First-principles data

NbOF₃ (Cmcm, no. 63), (100) face by r²SCAN+rVV10 -> VBM depth below vacuum 9.99 eV
Nb₆GeTe (Pm3̄, no. 200), oxygen interstitial defect by DFT (r2SCAN) -> net cell magnetic moment change ΔM for one added O atom 0.00 μ_B